[HSE] bromellite (BeO), H_i-F_O associate (remark: some electrons of F_O–H_i(-4) may be the host's own; F_O–H_i(-4) may not be converged; some electrons of F_O(-3) may be the host's own): pair binding energy (F_O³⁻ + H_i⁻ ⇌ (F_O-H_i)⁴⁻, energy cost of separating the pair) = -0.14 eV
[r²SCAN+U] rhombohedral CoAgF3(01-12) surface (space group R-3c, no. 167), top layer AgF, then F, from the bulk band edges: ionization potential (IP) = 6.16 eV